Relaxed structures from a DFT study of Ti on C's site at the 90° Shockley partial in C (Fd-3m)

They can include metastable forms and reference structures, such as a clean host or a free molecule. Learned potentials proposed many of the starting structures, and made any amorphous part.

The host after the guest has left (C576), relaxed in r2SCAN:
576
Lattice="12.3639 -12.4029 0.0097 13.8274 12.4029 -0.0127 0 0 10.0687" pbc="T T T"
C 12.918 -10.569 0.03
C 14.331 -10.04 0.025
C 9.913 -8.514 0.024
C 14.273 -8.498 0.015
C 11.363 -7.989 0.019
C 15.696 -7.969 0.008
C 6.922 -6.459 0.017
C 11.339 -6.437 0.011
C 8.396 -5.922 0.008
C 12.796 -5.926 0.006
C 5.399 -3.849 0.008
C 9.897 -3.84 0.003
C 22.783 -2.375 0.044
C 9.96 -2.286 0.003
C 2.352 -1.815 0.027
C 24.029 -0.275 0.041
C 2.189 -0.248 0.045
C 11.632 -0.244 0.006
C 0.697 0.265 0.035
C 22.364 1.795 0.036
C 4.832 1.889 0.009
C 9 1.929 0.013
C 19.309 2.201 0.043
C 23.807 2.339 0.022
C 10.434 2.378 0
C 19.284 3.801 0.026
C 10.487 3.903 0.001
C 14.823 3.855 -0.006
C 11.934 4.398 0
C 16.31 4.357 -0.005
C 20.767 4.358 0.016
C 11.952 5.932 0.006
C 16.322 5.917 0.001
C 9.074 6.442 0.01
C 13.398 6.443 0.004
C 17.791 6.438 0.006
C 9.061 7.957 0.027
C 13.375 7.986 0.01
C 17.766 8.006 0.003
C 10.478 8.488 0.022
C 14.814 8.506 0.008
C 14.746 10.053 0.013
C 11.822 10.561 0.024
C 19.956 -1.952 0.113
C 22.532 0.233 0.061
C 4.978 0.315 0.051
C 8.778 0.447 0.169
C 19.714 -0.457 0.369
C 7.274 0.457 0.841
C 18.154 -0.46 0.988
C 6.947 1.942 1.137
C 17.838 -6.446 1.248
C 16.429 -3.915 1.244
C 7.662 -3.812 1.236
C 16.484 -2.387 1.227
C 7.673 -2.232 1.203
C 17.919 -1.949 1.201
C 13.663 -1.81 1.245
C 9.264 -1.739 1.245
C 13.806 -0.266 1.237
C 15.311 0.234 1.204
C 15.465 1.776 1.233
C 17.006 2.258 1.227
C 8.329 2.474 1.245
C 17.048 3.823 1.247
C 5.48 4.453 1.228
C 10.75 -10.577 1.293
C 12.175 -10.048 1.287
C 12.108 -8.502 1.279
C 16.423 -8.475 1.261
C 9.165 -8 1.283
C 13.543 -7.983 1.273
C 9.139 -6.436 1.272
C 13.522 -6.443 1.266
C 19.282 -5.962 1.259
C 6.182 -5.937 1.274
C 10.607 -5.917 1.27
C 14.965 -5.933 1.259
C 19.282 -4.465 1.264
C 10.621 -4.36 1.265
C 14.984 -4.403 1.252
C 6.169 -4.347 1.263
C 20.709 -3.952 1.305
C 12.104 -3.858 1.26
C 20.68 -2.438 1.347
C 3.124 -2.323 1.283
C 12.173 -2.313 1.257
C 22.058 -1.872 1.318
C 4.585 -1.763 1.289
C 4.433 -0.201 1.349
C 9.518 -0.189 1.306
C 2.887 0.291 1.314
C 10.977 0.283 1.274
C 24.733 0.256 1.286
C 20.131 1.715 1.344
C 11.106 1.832 1.261
C 2.71 1.853 1.276
C 12.573 2.329 1.255
C 21.596 2.302 1.299
C 4.099 2.4 1.262
C 12.64 3.872 1.257
C 21.53 3.857 1.279
C 8.347 3.959 1.254
C 18.544 4.327 1.272
C 9.785 4.428 1.259
C 14.108 4.377 1.254
C 9.796 5.941 1.266
C 14.126 5.925 1.26
C 18.539 5.918 1.266
C 11.231 6.448 1.265
C 15.587 6.438 1.26
C 11.212 7.979 1.273
C 15.562 7.993 1.264
C 12.638 8.5 1.27
C 17.017 8.525 1.264
C 12.574 10.043 1.275
C 13.991 10.571 1.271
C 13.846 12.141 1.274
C 21.888 -0.308 1.365
C 20.38 0.159 1.52
C 7.371 -0.159 2.316
C 16.004 -0.297 2.435
C 17.538 0.164 2.354
C 6.205 2.467 2.434
C 12.925 -10.566 2.547
C 14.336 -10.036 2.543
C 9.922 -8.509 2.544
C 14.276 -8.495 2.533
C 11.368 -7.985 2.538
C 15.7 -7.971 2.524
C 6.924 -6.458 2.535
C 11.343 -6.435 2.53
C 15.685 -6.446 2.518
C 8.396 -5.916 2.527
C 12.8 -5.923 2.524
C 17.122 -5.944 2.51
C 12.82 -4.379 2.518
C 17.134 -4.434 2.508
C 8.397 -4.335 2.514
C 18.573 -3.966 2.512
C 14.286 -3.875 2.51
C 5.431 -3.819 2.527
C 9.893 -3.832 2.524
C 18.594 -2.48 2.507
C 9.945 -2.276 2.526
C 14.358 -2.332 2.5
C 5.387 -2.221 2.519
C 2.346 -1.817 2.539
C 11.474 -1.784 2.521
C 15.829 -1.841 2.482
C 7.02 -1.698 2.451
C 24.075 -0.273 2.548
C 11.628 -0.242 2.534
C 0.708 0.266 2.542
C 8.825 0.318 2.549
C 13.13 0.26 2.51
C 17.731 1.708 2.473
C 13.267 1.805 2.508
C 4.807 1.939 2.528
C 8.969 1.878 2.512
C 14.764 2.306 2.497
C 23.823 2.345 2.543
C 10.419 2.355 2.517
C 19.293 3.799 2.543
C 10.479 3.893 2.517
C 14.828 3.854 2.507
C 6.202 3.962 2.469
C 11.932 4.391 2.516
C 16.316 4.354 2.506
C 20.774 4.36 2.535
C 7.633 4.452 2.505
C 11.951 5.928 2.52
C 16.326 5.919 2.514
C 7.637 5.952 2.515
C 9.078 6.442 2.527
C 13.398 6.44 2.52
C 17.8 6.444 2.52
C 9.07 7.952 2.543
C 13.376 7.984 2.525
C 17.777 8.023 2.519
C 10.49 8.481 2.535
C 14.814 8.504 2.523
C 14.746 10.052 2.527
C 11.843 10.557 2.537
C 22.807 -2.387 2.555
C 19.982 -1.955 2.639
C 2.185 -0.247 2.551
C 22.606 0.233 2.563
C 22.391 1.8 2.555
C 19.331 2.195 2.563
C 5.026 0.442 2.702
C 19.775 -0.464 2.93
C 6.519 0.451 3.377
C 18.211 -0.44 3.535
C 16.502 -2.373 3.749
C 17.945 -1.921 3.73
C 15.33 0.237 3.72
C 15.47 1.779 3.746
C 6.85 1.93 3.669
C 17 2.265 3.737
C 5.484 4.451 3.748
C 10.757 -10.579 3.815
C 12.179 -10.048 3.808
C 12.11 -8.501 3.798
C 16.422 -8.468 3.788
C 9.167 -8 3.801
C 13.545 -7.981 3.792
C 9.14 -6.437 3.789
C 13.525 -6.44 3.784
C 17.843 -6.443 3.767
C 19.284 -5.952 3.78
C 6.181 -5.938 3.79
C 10.608 -5.917 3.787
C 14.969 -5.929 3.777
C 10.622 -4.362 3.781
C 14.991 -4.396 3.77
C 19.29 -4.449 3.786
C 6.168 -4.35 3.783
C 20.725 -3.958 3.82
C 12.106 -3.858 3.776
C 16.44 -3.903 3.763
C 7.657 -3.813 3.772
C 3.115 -2.332 3.79
C 12.178 -2.313 3.772
C 7.665 -2.229 3.752
C 22.097 -1.889 3.814
C 4.553 -1.764 3.785
C 13.671 -1.808 3.759
C 9.226 -1.739 3.805
C 13.822 -0.264 3.751
C 21.993 -0.307 3.815
C 4.284 -0.194 3.848
C 2.837 0.285 3.819
C 10.929 0.29 3.807
C 24.759 0.252 3.803
C 11.098 1.833 3.779
C 2.706 1.857 3.795
C 12.572 2.328 3.768
C 21.607 2.302 3.821
C 4.099 2.416 3.79
C 8.293 2.393 3.755
C 17.045 3.827 3.759
C 8.33 3.922 3.763
C 12.64 3.872 3.772
C 21.535 3.857 3.798
C 18.539 4.335 3.783
C 9.776 4.41 3.774
C 14.109 4.376 3.768
C 9.792 5.931 3.782
C 14.126 5.923 3.775
C 18.537 5.921 3.779
C 11.232 6.438 3.78
C 15.587 6.435 3.775
C 11.217 7.966 3.787
C 15.561 7.99 3.779
C 12.643 8.494 3.786
C 17.013 8.52 3.778
C 12.585 10.038 3.792
C 14 10.569 3.79
C 13.866 12.141 3.793
C 20.719 -2.455 3.858
C 9.373 -0.194 3.851
C 20.158 1.715 3.869
C 20.544 0.161 4.03
C 6.426 -0.18 4.832
C 17.568 0.193 4.908
C 15.7 -7.964 5.043
C 11.34 -6.437 5.047
C 15.687 -6.438 5.036
C 8.395 -5.923 5.043
C 12.799 -5.924 5.042
C 17.128 -5.933 5.027
C 12.819 -4.379 5.035
C 17.146 -4.413 5.025
C 8.4 -4.346 5.029
C 14.286 -3.873 5.027
C 18.591 -3.929 5.037
C 5.399 -3.849 5.042
C 9.897 -3.84 5.038
C 18.633 -2.398 5.037
C 5.339 -2.293 5.033
C 9.96 -2.286 5.036
C 14.358 -2.329 5.017
C 11.48 -1.788 5.029
C 15.832 -1.835 5.001
C 6.794 -1.725 4.964
C 16.009 -0.293 4.96
C 11.635 -0.243 5.035
C 13.127 0.26 5.013
C 17.713 1.734 4.982
C 13.265 1.805 5.021
C 4.832 1.889 5.044
C 9 1.929 5.047
C 14.76 2.308 5.012
C 6.207 2.447 4.966
C 10.434 2.378 5.033
C 19.275 3.812 5.047
C 10.488 3.904 5.034
C 14.825 3.854 5.023
C 6.198 3.952 4.997
C 7.632 4.441 5.019
C 11.936 4.397 5.033
C 16.311 4.355 5.023
C 20.76 4.354 5.048
C 7.637 5.944 5.027
C 11.954 5.93 5.039
C 16.322 5.915 5.031
C 9.078 6.436 5.045
C 13.399 6.441 5.037
C 17.791 6.438 5.037
C 13.378 7.984 5.044
C 17.766 8.006 5.036
C 10.497 8.466 5.047
C 14.816 8.504 5.043
C 14.75 10.052 5.049
C 12.924 -10.568 5.07
C 14.335 -10.038 5.062
C 9.914 -8.518 5.063
C 14.277 -8.494 5.051
C 11.364 -7.989 5.057
C 6.921 -6.46 5.052
C 22.821 -2.418 5.064
C 20.073 -1.939 5.15
C 2.354 -1.816 5.063
C 24.092 -0.284 5.063
C 2.192 -0.248 5.085
C 22.65 0.194 5.051
C 0.706 0.265 5.078
C 4.978 0.315 5.086
C 22.379 1.768 5.078
C 19.27 2.227 5.062
C 23.814 2.335 5.067
C 9.072 7.945 5.062
C 11.85 10.545 5.055
C 8.777 0.447 5.202
C 20.407 -0.46 5.456
C 7.274 0.457 5.875
C 7.672 -2.233 6.237
C 21.882 -0.446 6.179
C 18.088 -0.324 6.213
C 15.293 0.238 6.236
C 6.948 1.942 6.171
C 10.745 -10.585 6.333
C 12.172 -10.052 6.326
C 12.106 -8.505 6.315
C 16.424 -8.474 6.295
C 9.147 -8.024 6.316
C 13.542 -7.983 6.308
C 9.128 -6.447 6.306
C 13.523 -6.441 6.3
C 17.839 -6.445 6.281
C 19.282 -5.962 6.291
C 6.179 -5.938 6.308
C 10.602 -5.924 6.305
C 14.968 -5.929 6.293
C 19.286 -4.464 6.299
C 10.617 -4.364 6.298
C 14.988 -4.395 6.285
C 6.168 -4.347 6.297
C 20.714 -3.971 6.348
C 12.101 -3.86 6.293
C 16.439 -3.9 6.279
C 7.66 -3.813 6.27
C 16.499 -2.362 6.266
C 3.124 -2.324 6.319
C 12.171 -2.313 6.288
C 17.946 -1.889 6.269
C 22.104 -1.942 6.326
C 4.585 -1.763 6.324
C 13.66 -1.809 6.275
C 9.264 -1.739 6.279
C 13.799 -0.264 6.263
C 9.518 -0.189 6.338
C 24.724 0.247 6.33
C 10.977 0.283 6.305
C 11.107 1.833 6.293
C 15.454 1.781 6.264
C 2.711 1.853 6.312
C 21.534 2.222 6.326
C 12.573 2.33 6.286
C 16.983 2.272 6.265
C 4.099 2.4 6.297
C 8.329 2.474 6.278
C 17.036 3.831 6.281
C 21.493 3.821 6.308
C 12.64 3.873 6.29
C 8.348 3.958 6.288
C 18.531 4.337 6.303
C 9.786 4.427 6.294
C 14.108 4.377 6.287
C 5.481 4.454 6.261
C 9.798 5.938 6.303
C 14.125 5.924 6.294
C 18.534 5.921 6.298
C 11.233 6.444 6.302
C 15.587 6.437 6.294
C 11.216 7.972 6.311
C 15.562 7.992 6.299
C 12.641 8.496 6.308
C 17.017 8.524 6.299
C 12.578 10.037 6.313
C 13.992 10.567 6.312
C 13.843 12.137 6.322
C 20.708 -2.477 6.389
C 4.433 -0.202 6.386
C 2.887 0.29 6.352
C 19.9 1.696 6.366
C 19.532 0.155 6.482
C 7.371 -0.159 7.35
C 17.376 0.175 7.446
C 17.118 -5.948 7.541
C 17.128 -4.44 7.539
C 8.394 -4.338 7.547
C 18.566 -3.977 7.542
C 14.278 -3.879 7.542
C 18.578 -2.495 7.54
C 14.345 -2.336 7.532
C 15.803 -1.843 7.519
C 7.02 -1.698 7.486
C 15.927 -0.291 7.495
C 13.118 0.261 7.543
C 17.654 1.731 7.544
C 13.261 1.806 7.543
C 8.969 1.878 7.546
C 14.754 2.31 7.534
C 6.206 2.466 7.468
C 14.823 3.857 7.543
C 6.202 3.961 7.503
C 7.633 4.449 7.538
C 16.31 4.359 7.545
C 7.636 5.947 7.548
C 12.92 -10.569 7.583
C 14.333 -10.038 7.578
C 9.902 -8.527 7.575
C 14.274 -8.498 7.567
C 11.357 -7.996 7.57
C 15.698 -7.974 7.558
C 6.917 -6.463 7.567
C 11.336 -6.442 7.563
C 15.682 -6.449 7.551
C 8.39 -5.922 7.559
C 12.795 -5.929 7.557
C 12.815 -4.383 7.55
C 5.43 -3.819 7.562
C 9.89 -3.835 7.557
C 22.799 -2.392 7.598
C 9.943 -2.277 7.559
C 5.386 -2.222 7.554
C 2.344 -1.818 7.576
C 11.47 -1.785 7.554
C 24 -0.291 7.573
C 2.181 -0.249 7.59
C 11.624 -0.242 7.566
C 22.43 0.202 7.56
C 0.697 0.264 7.583
C 8.825 0.318 7.582
C 22.32 1.762 7.571
C 4.808 1.938 7.562
C 19.241 2.233 7.608
C 23.789 2.32 7.569
C 10.42 2.355 7.552
C 19.261 3.811 7.582
C 10.48 3.893 7.552
C 20.754 4.349 7.566
C 11.932 4.391 7.552
C 11.95 5.928 7.558
C 16.323 5.921 7.551
C 9.077 6.439 7.567
C 13.397 6.44 7.557
C 17.797 6.445 7.556
C 9.066 7.947 7.586
C 13.374 7.984 7.563
C 17.776 8.023 7.554
C 10.484 8.478 7.579
C 14.812 8.503 7.561
C 14.742 10.05 7.565
C 11.827 10.553 7.577
C 19.951 -1.949 7.668
C 5.027 0.442 7.736
C 19.59 -0.461 7.923
C 6.52 0.451 8.411
C 18.084 -0.477 8.567
C 6.85 1.93 8.704
C 10.73 -10.585 8.842
C 12.165 -10.055 8.838
C 12.102 -8.508 8.83
C 16.42 -8.471 8.821
C 9.156 -8.008 8.831
C 13.539 -7.987 8.824
C 17.838 -6.45 8.799
C 9.134 -6.441 8.821
C 13.519 -6.447 8.816
C 19.281 -5.963 8.81
C 6.179 -5.94 8.824
C 10.604 -5.921 8.819
C 14.961 -5.938 8.809
C 19.279 -4.468 8.815
C 6.168 -4.351 8.817
C 10.619 -4.364 8.814
C 14.978 -4.408 8.802
C 12.102 -3.861 8.809
C 16.42 -3.923 8.794
C 7.657 -3.813 8.805
C 16.466 -2.4 8.78
C 3.114 -2.332 8.825
C 12.172 -2.315 8.806
C 7.665 -2.229 8.786
C 17.89 -1.967 8.757
C 4.553 -1.764 8.82
C 13.658 -1.811 8.794
C 9.225 -1.739 8.839
C 13.795 -0.264 8.792
C 15.272 0.236 8.766
C 10.928 0.29 8.842
C 24.691 0.252 8.836
C 11.097 1.833 8.814
C 15.445 1.782 8.793
C 2.705 1.855 8.828
C 12.57 2.328 8.805
C 16.972 2.276 8.794
C 21.57 2.292 8.842
C 4.098 2.414 8.823
C 8.293 2.393 8.789
C 17.033 3.833 8.806
C 21.519 3.85 8.826
C 8.33 3.921 8.797
C 12.639 3.872 8.808
C 18.531 4.338 8.828
C 5.482 4.447 8.781
C 9.776 4.409 8.811
C 14.107 4.377 8.806
C 9.79 5.931 8.82
C 14.125 5.924 8.812
C 18.534 5.921 8.819
C 11.229 6.442 8.82
C 15.585 6.436 8.812
C 11.209 7.975 8.83
C 15.56 7.99 8.815
C 12.635 8.499 8.825
C 17.012 8.52 8.814
C 12.57 10.045 8.832
C 13.988 10.57 8.827
C 13.836 12.137 8.827
C 20.703 -3.952 8.857
C 20.667 -2.436 8.897
C 22.04 -1.873 8.865
C 21.828 -0.315 8.897
C 4.284 -0.195 8.882
C 9.373 -0.194 8.886
C 2.836 0.284 8.852
C 20.098 1.722 8.886
C 20.316 0.172 9.035
C 6.427 -0.18 9.866
C 17.491 0.15 9.898
C 15.809 -1.85 10.033
C 6.795 -1.725 9.998
C 15.971 -0.301 9.987
C 17.711 1.706 10.026
C 6.207 2.447 10.001
C 6.197 3.951 10.032
C 15.68 -6.448 10.07
C 17.117 -5.949 10.06
C 12.815 -4.382 10.069
C 17.126 -4.442 10.057
C 8.401 -4.346 10.063
C 18.565 -3.978 10.061
C 14.278 -3.88 10.061
C 18.574 -2.495 10.052
C 5.339 -2.293 10.067
C 14.346 -2.337 10.052
C 11.478 -1.789 10.066
C 13.12 0.259 10.056
C 13.261 1.805 10.062
C 14.754 2.309 10.055
C 7.631 4.441 10.054
C 7.635 5.943 10.061
